crystal	symmetry	case	functional	remark	result
NbWS4	-	2D form, uniaxially strained in-plane by +1%, normal to a shortest lattice vector	DFT-PBEsol	-	in-plane lateral strain -0.255 %
cubic vacancy-ordered double perovskite Rb2SnI6	-	(001) biaxial strain, ε∥ = +2.4%, ε⊥ = 0	DFT-PBE	doubtful: the gap is so narrow that the bands may be inverted	directionally averaged hole effective mass (harmonic mean) 1.030 m₀
Pb4SSe3	P4/mmm	uniaxially strained by -4.5% along [001]	DFT-r2SCAN	without LO-TO splitting	highest phonon wavenumber at q = 0 (without LO–TO splitting) 221 cm^-1
Y2Si3N4O3	P-421m	-	DFT-PBE	-	bulk modulus B0 155 GPa
Ti4CN3	Cmmm	-	DFT-PBEsol	-	heat of formation -1.71 eV/atom
KNaTa2S6	P4/mmm	-	DFT-r2SCAN	-	volume 22.5 Å^3/atom
SnSi6C7	R3m	-	GFN1-xTB (tight binding)	-	effective mass of electrons 0.64 m₀
HfZrMo4N6	R3	+1.6% biaxial strain in the (0001) plane, other dimensions held	DFT-PBE	-	DOS within ~0.4 eV of EF 0.455 states/eV per atom; E(ε) − E(0) 10.88 meV atom⁻¹; mean in-plane normal stress in the tension-positive convention 9.972 GPa
MoSeTe	P-3m1	+1% biaxial strain in the (0001) plane	r2SCAN+rVV10	-	calculated band gap 0.51 eV
hcp Zn	P6_3/mmc	uniaxially strained by -2% along [0001]	PET-OMat-S (machine-learned potential)	-	E(ε) − E(0) 0.234 meV atom⁻¹; σ (uniaxial, tension positive) -0.201 GPa
SnSi5C6	P3m1	-	GFN1-xTB (tight binding)	without LO-TO splitting	highest phonon wavenumber at q = 0 (without LO–TO splitting) 866 cm^-1
InAlS3	R32	-	MACE-MPA-0+D3(BJ) (machine-learned potential)	-	G_VRH 32.39 GPa; VRH Young's modulus 87.05 GPa; elastic stiffness c11 142.9 GPa; elastic stiffness c12 78.00 GPa; elastic stiffness c13 61.70 GPa; elastic stiffness c33 146.8 GPa
Ga3Al3AsP5	P1	at 0.5 GPa	DFT-PBE	-	distance from Al to its farthest first-shell neighbor 2.453 Å; (V − V0)/V0 -0.640 %
Y3Sc2InN6	P2/m	uniaxially strained by -1.5% along [100]	PW91	-	effective mass of electrons 0.27 m₀
Pb2SnSe3	Cmcm	-	DFT-r2SCAN	doubtful: it includes the strain energy of another functional's geometry	ΔE relative to the P2/m configuration 1.035 meV atom⁻¹
Y3In4N7	C2/m	-	DFT-PBEsol	-	volume 13.3 Å^3/atom